HfTi2Zn3 [P4/mmm] by DFT (r2SCAN) -> a 3.174 angstrom, c-axis lattice parameter 9.539 angstrom
Ba1 O1(10-10) [P6_3/mmc], d_slab = 15.6 Å by rVV10 (remark: doubtful: it includes the strain energy of another functional's geometry) -> surface energy per unit area 0.59 J m⁻²
O3 Sr1 Ti1 [Imma], nitrogen incorporated on the oxygen sublattice (5-fold site), dopant: N, 16.7% by DFT (r2SCAN) -> a 5.542 angstrom, unit-cell edge length b 7.925 angstrom, c-axis lattice parameter 5.554 angstrom, avg. dopant–NN distance (2 neighbors) 2.001 angstrom, change in average atomic volume 2.329 %
As1 Cu1 Ga1 Pd4 [P4/mmm], neutral palladium-on-gallium antisite defect, 28-atom supercell, referenced to the pure elements by PET-MAD-S 1.6 (machine-learned potential) -> E_f 1.60 eV